Simulation summary

With HSE06-D3(BJ)//r2SCAN+rVV10, we obtain for the etch step *InBr + Br2(g) → *InBr-Br + Br (on 1 As), where Br is shared with In (Br2 splitting its Br-Br bond; once the site has reacted with 1 Br2) on InAs (110) surface, no adsorbates (1.57 nm² supercell) (remark: not checked against measurements; a barrierless path may exist; a higher saddle may lie on the way; a lower path may exist; the saddle covers only a later part of the step) an activation energy from the initial state of 0.26 eV and a transition-state energy vs. reactants at infinite separation of -2.38 eV.
Calculations on the (B_{Ga}–Zn_{Ga}) defect complex in zinc-blende gallium arsenide (charge -1, atom: As with 1 B at 2.15 Å, 1 Zn at 2.47 Å and 2 Ga at 2.47 Å, 2.1 Å from the defect) with r2SCAN meta-GGA yield a ground-state Bader charge of As of -0.54 e and a defect-induced change in the Bader charge on arsenic of 0.13 e.
Calculations on an O atom (in a molecule with no bond to the surface; bonded to C and Si; one of 4 alike) of intact adsorbed Si(OEt)4 on hydroxylated α-Al2O3(0001) slab carrying 15.3 bridging OH groups per square nanometer of surface (coverage = 0.73/nm2) with PBEsol ΔSCF on r2SCAN+rVV10 geometries (remark: not checked against measurements) yield an O 1s binding energy shift vs. O bound to C and Si in gaseous Si(OEt)4 of -0.57 eV.
Calculations on the band of the Ga-O stretch of O bonded to Ga and Si (mixed with the Si-O stretch of O bonded to Ga and Si; symmetric Si-C stretch of CH3 bonded to Si; one mode per cell) at the reacting site after the step O-H* + SiMe3(NMe2) → O-SiMe3* + HNMe2 on InGaZnO4 (amorphous, surface OH: 6.9 nm⁻²) (1.2 nm² surface cell) with DFT (PBEsol) (remark: such values missed their lab check in r2SCAN+rVV10; one small patch, and a learned potential made the glass; the product may have lower forms) yield a harmonic frequency of 478 cm^-1.
With RPBE//rev-vdW-DF2, we obtain for CHCHCH on the Al/Cu-terminated (101) facet of the θ phase of CuAl2 (remark: the same calculation in rev-vdW-DF2 missed its lab check; the surface itself rearranges) a formation energy ΔEf with respect to gaseous CH4 and H2 of 4.52 eV.
With HSE06 on r2SCAN geometries, we obtain for an O atom (bonded to 2 In and 2 Zn; 3.28 Å from the defect) at two interstitial H from a split H2 (charge 0; as one H on metal and a hydroxyl; the metals nearest to either H are Zn at 1.6 Å, Zn at 2.4 Å, Zn at 2.5 Å, In at 2.6 Å and In at 2.7 Å) in amorphous indium-zinc oxide (1:5 In:Zn) (remark: such values missed their lab check; a learned potential made the glass; includes a lasting rearrangement of the glass) a ¹⁷O NMR quadrupolar coupling parameter C_Q of -3.40 MHz.
Calculations on the Co_{Mg} defect in rock-salt magnesium oxide (charge 0, spin 3/2, about D2h symmetry, nucleus: O with 5 Mg at 2.09 to 2.10 Å and 1 Co at 2.12 Å, 2.12 Å from the atom with the most spin, mean of 2 alike) with HSE06 hybrid DFT yield a ¹⁷O A_iso of -11.3 MHz, an electron–nuclear dipolar coupling constant T for ¹⁷O (A∥ = A_iso + 2T) of -2.50 MHz, a ¹⁷O quadrupolar coupling constant CQ of -1.11 MHz, a ηQ of 0.54, a net unpaired spin inside the atomic Voronoi polyhedron of 0.047 electrons and an atomic s spin population ρs (PAW sphere) of 0.004 electrons.
With G0W0@ωB97X-D3(BJ)//ωB97X-D3(BJ), we obtain for gaseous InFBr (name: bromofluoroindium) (remark: not checked against measurements) a binding energy of occupied level 1, counted from the highest, with levels of like energy grouped of 9.4 eV, a binding energy of occupied level 2, counted from the highest, with levels of like energy grouped of 11.0 eV, a binding energy of occupied level 3, counted from the highest, with levels of like energy grouped of 12.2 eV, a binding energy of occupied level 4, counted from the highest, with levels of like energy grouped of 13.0 eV, a binding energy of occupied level 5, counted from the highest, with levels of like energy grouped of 13.5 eV and a binding energy of occupied level 6, counted from the highest, with levels of like energy grouped of 13.6 eV.
Calculations on the surface reaction TaF5_ad → TaF4_ad + F_ad on Al-terminated Al3Ta(110) in the presence of 2.9 coadsorbed I per nm² (supercell area of 1.4 nm²) with rev-vdW-DF2 (remark: this method missed its lab check on clean surfaces' barriers) yield an Ea,rev (from separately adsorbed products) of 0.20 eV, an ETS relative to the gas-phase reactant of -2.01 eV and a transition-state energy relative to that on the clean surface, both referenced to the gas phase of 0.10 eV.
With DFT (PBEsol), we obtain for Na-Ga co-doped wurtzite ZnO with 8.33% Na and 8.33% Ga on the cation sites (zero stress, one Zn40Na4Ga4O48 SQS supercell, best unconstrained minimum-energy path found for switching 48 f.u.) (remark: not checked against measurements) a transition-state energy for polarization switching, relative to the initial polar state of 47.9 meV per formula unit.
Calculations on an extra In atom in amorphous Zn2SiO4 (charge +3, Fermi level at mid-gap, mean over cells' lowest sites) with PBEsol on r2SCAN geometries (remark: not checked against measurements; a learned potential made the glass) yield a solution energy with respect to elemental bulk In of -1.01 eV and a solution energy referenced to the isolated In atom of -3.73 eV.
With PBEsol on r2SCAN geometries, we obtain for the Ti_{Si} defect in iridium monosilicide (space group Pnma) (chemical-potential range limited by precipitation of the pure elements or by vacancies forming spontaneously, without other compounds as competing phases) (remark: not checked against measurements) a defect formation energy of dissolved Ti, Ir-rich chemical potentials, bulk Ti reference of -0.78 eV and a defect formation energy of dissolved Ti, Si-rich chemical potentials, bulk Ti reference of 0.67 eV.
Calculations on the reaction SiH3Cl* → SiH3* + Cl* on Si-terminated PtSi(011) (axes b < a < c) precovered with 5.1 F per nm² (1.58 nm² cell) with optB88-vdW//rev-vdW-DF2 (remark: not checked against measurements; the surface itself rearranges; the layer rearranges into a higher form than its reference, and a lower one may exist) yield a reaction energy at infinite separation of the adsorbed species of 0.12 eV.
Calculations on the (As_{Si}–C_{i}) defect complex in 4H-silicon carbide (4H polytype, charge 0, Cs symmetry, local vibrational mode: the highest of 2, mainly a stretch of C-C) with r2SCAN meta-GGA yield a ¹²C→¹³C isotope shift of the harmonic frequency for the defect's C atom of -31.1 cm^-1 and a Δω_harm (¹²C→¹³C, one C at 1.40 Å from defect C) of -23.2 cm^-1.
Calculations on interstitial O near the a-Al2O3/a-InGaZnO4 interface (depth of 0.9 Å in amorphous Al2O3 from interface 2, 2 O neighbor(s) in charge state +2, 3 Al neighbor(s) in charge state -2) with HISS (remark: one site in one model; a metastable level in HSE06; not converged with the cell's size; the same calculation in HSE06 missed its lab check) yield a (0/-1) charge transition level above the VBM of amorphous InGaZnO4 of 3.28 eV.
Calculations on the etch step (*Si)GeCl3 + HF(g) + H2O(g) → *SiH + GeCl3F(g) + H2O(g) (HF breaking the last Ge-Si back bond, with H2O as the proton's relay) on Si(111), with one H on each top Si atom (1.15 nm² cell) with HSE06-D3(BJ)//r2SCAN+rVV10 with a ωB97M-V cluster correction (remark: not checked against measurements) yield a pre-reaction coadsorption energy of the two molecules (negative values indicate binding) of -0.74 eV, a reaction energy ΔEr (free reactants → free products) of 0.41 eV, an energy change on forming the adsorbed products from the separated reactants of -0.14 eV and an E_des (both gaseous products together) of 0.55 eV.
With optB88-vdW//rev-vdW-DF2, we obtain for adsorbed Ni(CH2CHCH2)2 on NiSi(111) (mixed Ni/Si termination, I precoverage 5.2 nm⁻²) (supercell area of 1.16 nm²) (remark: a rough estimate, and no saddle) an adlayer penetration energy, referenced to the gas-phase molecule of 0.23 eV.
With LAK on r2SCAN geometries, we obtain for an In atom (neighbours O at 2.03, 2.06, 2.18, 2.19 and 2.58 Å; nearest metal In at 3.18 Å; 2.13 Å from the defect) at an O vacancy with one H 3.6 Å away (charge 0; as H on metal; the missing O was bonded to 1 In, 1 Ga and 1 Zn; the metals nearest to the vacant site are In at 1.9 Å, In at 2.0 Å, In at 2.1 Å, In at 3.3 Å and In at 3.8 Å) in amorphous indium gallium zinc oxide with an atomic ratio of In:Ga:Zn = 2:1:2 (remark: not checked against measurements; a learned potential made the glass; the isotropic part lacks core polarization; this form is never the stable one in HSE06) a ¹¹⁵In Fermi contact hyperfine coupling of 141 MHz, a principal value of A(¹¹⁵In) with the smallest magnitude of 130 MHz, a ¹¹⁵In hyperfine coupling tensor principal component (intermediate in magnitude) of 133 MHz and a ¹¹⁵In HFCC (largest-magnitude principal component) of 162 MHz.
Calculations on AlClI2/D0_23-ZrAl3(110) (Al-terminated) with rev-vdW-DF2 (remark: this method missed its lab check; some starts fell apart, so it may be short-lived) yield an Ead (negative = bound) of -2.53 eV and a formation energy referenced to solid Al and gas-phase HCl, HI and H2 of -5.33 eV.
With r2SCAN+rVV10, we obtain for a C atom (in C8H23HfN4; bonded to 2 H and N, and to C of the surface) of reacted Hf(NMe2)4 (split into C8H23HfN4 (on C) and H (on C)) on hydrogen-free diamond(100) (2×1) symmetric-dimer surface (coverage = 0.99/nm2) (remark: other products may be lower) a shortest C-H bond distance of 1.09 Å, a max. C-H bond distance of 1.10 Å, a length of the C–N bond of 1.52 Å, a d(C_ads–C_surf) of 1.53 Å and a height z (z = 0 at the top heavy atom of the adsorbate-free surface) of 1.5 Å.
With HSE06 hybrid DFT, we obtain for Al on Ti's site next to interstitial H in anatase TiO2 (space group I41/amd) (charge +1, spin 1/2, about Cs symmetry, nucleus: Ti with 6 O at 1.85 to 2.08 Å, 2.08 Å from the atom with the most spin) (remark: a lower, rearranged state exists) a site-projected net spin of p character (PAW sphere) of -0.003 electrons and a d contribution to the site's PAW-sphere spin magnetisation of -0.021 electrons.
With rev-vdW-DF2 on r2SCAN+rVV10 geometries, we obtain for the reaction Si-C + HCl → Si-Cl + H-C of one molecule with one Si-C bond in amorphous SiOCN with 11 at.% H (Si40O40N18C10H14 model) (at one 1.98 Å Si–C linkage selected for a low-energy saddle point, target Si bonded to 3 O and 1 C, leaving C to 2 H and 2 Si, with Si–C–X angles of 101°, 102° and 140°) (remark: the same calculation in r2SCAN+rVV10 missed its lab check on reaction energies; the glass is a bond-switching model; includes a lasting rearrangement of the glass) a reaction energy relative to the gas-phase molecule and the pristine glass (negative = exothermic) of -2.24 eV.
Calculations on the N_{i} defect in tungsten trioxide (space group P21/c) with r2SCAN with HSE06 band edges (remark: a lower state may be missing; a charge may not be stable; the host's gap is unsure) yield a (+3/+1) defect level above the top of the valence band of 2.12 eV and a (+3/+1) defect level below the bottom of the conduction band of 0.99 eV.
Calculations on the reaction Ru(C2H5)Cp(CO)2* → Ru(C2H5)Cp(CO)* + CO* on Ru(0001) precovered with 7.5 NH per nm² (1.59 nm² cell) with rev-vdW-DF2 (remark: this method missed its lab check on clean surfaces' barriers; the layer has a lower arrangement that the search missed) yield a barrier height from the adsorbed reactant to the transition state of 0.14 eV, an ETS relative to the gas-phase reactant of -1.85 eV and a transition-state energy relative to that on the clean surface, both referenced to the gas phase of 0.83 eV.
With optB86b-vdW, we obtain for a bilayer of GaSe-type GaInTe2 (Te-Ga-In-Te from the bottom) on GaSe-type GaInTe2 (Te-In-Ga-Te from the bottom) in AbbA BccB stacking (site order: bottom to top, uppercase = anion) (remark: not checked against measurements; sensitive to the choice of valence shells) a vdW gap d_vdW (atomic plane to atomic plane) of 3.326 Å.
With PBEsol on HSE06 geometries, we obtain for the Cr_{La} defect in hexagonal lanthanum oxide (space group P-3m1) (charge 0, spin 3/2, about Cs symmetry, nucleus: La with 7 O at 2.36 to 2.80 Å, 3.97 Å from the atom with the most spin, mean of 2 alike) (remark: hardly checked against measurements for such a metal; the isotropic part lacks core polarization) an isotropic hyperfine constant a_iso of ¹³⁹La of 6.28 MHz and an axial component T of the ¹³⁹La A-tensor (A∥ = a_iso + 2T) of 0.55 MHz.
Calculations on one Y atom on free-standing pristine monolayer 1T-SnS2 with HSE06+rVV10 on r2SCAN+rVV10 geometries (remark: the same calculation in r2SCAN+rVV10 missed its lab check; may not be converged; a lower state that displaces an atom of the sheet isn't counted) yield an E_bind at the most favourable binding site, free-atom reference, positive when bound of 5.85 eV.
Calculations on gaseous TaCl4(OtBu) (name: (tert-butoxo)tetrachlorotantalum) with binary-encounter-Bethe (BEB) theory on G0W0 levels//ωB97X-D3(BJ) (remark: not checked against measurements) yield an electron-impact TICS at 12 eV of 0.525 Å², an electron-impact TICS at 15 eV of 3.82 Å², an electron-impact TICS at 20 eV of 11.1 Å², an electron-impact TICS at 30 eV of 21.2 Å², an electron-impact TICS at 50 eV of 29.2 Å² and an electron-impact TICS at 70 eV of 30.8 Å².
Calculations on one Y adatom on pristine θ-TaN(0001) with Ta termination with rev-vdW-DF2 (remark: the same calculation in r2SCAN+rVV10 missed its lab check on barriers) yield a ΔE_hop, easy direction of 0.103 eV.
Calculations on a surface N atom (bonded to 4 Al; 0.1 Å below the adsorbate-free surface's top heavy atom) beside reacted F2 (split into 2 × F (on Al)) on bare (10-10) face of AlN (coverage = 1.08/nm2) with r2SCAN on r2SCAN+rVV10 geometries (remark: other products may be lower) yield a Bader charge on N in the ground state of -2.39 e and an atoms-in-molecules (AIM) charge on N with the core vacancy present and its charge counted of -1.75 e.
Calculations on a bilayer of GaSe-type GaInS2 (S-Ga-In-S from the bottom) on SnS2 in AbC CaaC stacking (site order bottom to top, uppercase = anion, coherently strained layers) with HSE06-D3(BJ) on r2SCAN+rVV10 geometries (remark: not checked against measurements; sensitive to the layer spacing, which this method didn't relax) yield an energy relative to AbC AbbA stacking of 108.13 meV per unit cell.
With DFT (PBEsol), we obtain for the band of the Mo-C stretch of C bonded to Mo and O (mixed with the skeletal bend at C bonded to Mo and O; the lower in wavenumber of 2 such; one mode per cell) at the reacting site after the step Mo(CO)6 → Mo(CO)5* + CO on hydroxylated m-HfO2(-111) with 2.3 terminal and 2.3 bridging OH groups per nm² (1.3 nm² surface cell) (remark: not checked against measurements; the product may have lower forms) an IR band intensity per simulation cell (electric field along the surface normal) of 1.0 km/mol.